Calculated properties

Crystal	Space group	Case	Method	Remark	Result
CoTi	Pm-3m	on the lattice of CoGa	LDA	-	net spin moment 0.00 μ_B/atom
Cu2SnS3	Cc, #9	-	LAK	doubtful: the gap is so narrow that the bands may be crossed or inverted	computed band gap E_g 0.11 eV